[an optimally tuned hybrid with spin-orbit coupling] RuTeSe (space group P213, No. 198): calculated bandgap energy = 0.7 eV
[DFT-r2SCAN] Ti3Au2N2 (space group P-3m1, No. 164): calculated bandgap energy = 0.0 eV
[DFT-HSE06] PtTh2N2 (space group P-3m1, No. 164): calculated bandgap energy = 0.9 eV
[DFT-HSE06] ordered K0.5Na0.5H2N3O9 (space group P1, No. 1): calculated bandgap energy = 4.8 eV
[DFT-HSE06] ZnSCl2 (space group C2): calculated bandgap energy = 3.9 eV
[DFT-HSE06] KAlSiTeSe3 (space group P1): calculated bandgap energy = 2.8 eV
[DFT-r2SCAN] Ca2YCuS4 (space group Pnma, No. 62): calculated bandgap energy = 1.7 eV
[DFT-HSE06] PdHf7Ge16O48 (space group P2, No. 3): calculated bandgap energy = 3.3 eV
[G0W0 with spin-orbit coupling] MgZn2As2 (space group P-3m1, No. 164): calculated bandgap energy = 0.8 eV
[DFT-r2SCAN] Y5Ge3C (space group P63/mcm, No. 193): calculated bandgap energy = 0.0 eV
[DFT-HSE06] AlF3 (space group Pnma, No. 62): calculated bandgap energy = 9.1 eV [experiment: AlF3 (R-3c): band gap = 11.0 eV (approximate value)]
[DFT-HSE06] Cs2BeTi3O8 (space group P21, No. 4): calculated bandgap energy = 4.4 eV
[DFT-r2SCAN] Ti2CrOs3 (space group P-3m1, No. 164): calculated bandgap energy = 0.0 eV
[DFT-HSE06] AgFeSe2 (space group Pna21, No. 33): calculated bandgap energy = 1.6 eV [experiment: AgFeSe2 (chalcopyrite, I-42d): band gap = 0.23 eV]
[DFT-r2SCAN] 3C-GeC: calculated bandgap energy = 1.9 eV
[HSEsol] BaSrSi4 (space group Pnma): calculated bandgap energy = 1.1 eV